First-principles data

BKS (force field) predicts that low quartz (silica) has a ΔE (vs. P21 phase) of -67.91 meV/atom.
PET-OMat-S (machine-learned potential) gives ordered Si0.5Ge0.5 in #194 (remark: doubtful: it relaxed to a cell whose proportions differ from the given one's by over 8%) a ΔE (vs. P21 phase) of 373.2 meV/atom.
PBE predicts that HfZrO4 in P21/c (remark: doubtful: it includes the strain energy of another functional's geometry) has a ΔE (vs. P21 phase) of 32.76 meV/atom.
MS2 predicts that potassium hexachloroniobate(V) in #216 (remark: doubtful: it includes the strain energy of another functional's geometry) has a ΔE (vs. P21 phase) of 2.46 meV/atom.